PET-MAD-S 1.6+D3(BJ) (machine-learned potential) run on ordered Sr0.5Ca0.5Te (#166) finished: energy relative to the P4/mmm structure = -13.58 meV/atom